Calculated properties

- 2H-MoTe2 (P63/mmc) with Re on 3.12% of the Mo sites (4.1×10²⁰ cm⁻³), bulk layered crystal, periodic array of neutral dopants, at the undoped r2SCAN+rVV10 lattice, site symmetry mm2, no spin-orbit coupling: TASK on r2SCAN+rVV10 geometries (remark: not checked against measurements; another form is close in energy, and other methods may prefer it) EC,K − E_CBM (undoped host) 0.027 eV, shift on doping of the K conduction valley relative to the conduction band minimum 0.011 eV, depth of the K valence valley below the VBM, undoped host 0.038 eV, Δ depth of the K valence valley below the valence band edge, doped vs. undoped -0.005 eV
- F-doped 2H-MoTe₂ (P63/mmc) with 2.08% of Te sites substituted (5.4×10²⁰ cm⁻³), bulk vdW solid, neutral dopant array, undoped-host lattice parameters from r2SCAN+rVV10, site point group m, SOC off: r2SCAN on r2SCAN+rVV10 geometries (remark: not checked against measurements; another form is close in energy, and other methods may prefer it) EC,K − E_CBM (undoped host) 0.139 eV, shift on doping of the K conduction valley relative to the conduction band minimum -0.040 eV, depth of the K valence valley below the VBM, undoped host 0.071 eV, Δ depth of the K valence valley below the valence band edge, doped vs. undoped 0.016 eV
- 2H-MoS₂ (P63/mmc) containing 2.3×10²¹ cm⁻³ substitutional I_S defects (6.25% of S sites), neutral dopants periodically arranged in the layered bulk, cell fixed to the undoped r2SCAN+rVV10 one, spin-orbit interaction omitted: HSE06 on r2SCAN+rVV10 geometries (remark: not checked against measurements) EC,K − E_CBM (undoped host) 0.002 eV
- Br-doped 2H-MoS₂ (P63/mmc) with 2.08% of S sites substituted (7.7×10²⁰ cm⁻³), layered bulk, q = 0 dopants in a periodic supercell, cell fixed at the host r2SCAN+rVV10 lattice, dopant site 3m, spin-orbit coupling not included: LAK on r2SCAN+rVV10 geometries (remark: not checked against measurements; another form is close in energy, and other methods may prefer it) EC,K − E_CBM (undoped host) 0.039 eV, shift on doping of the K conduction valley relative to the conduction band minimum 0.090 eV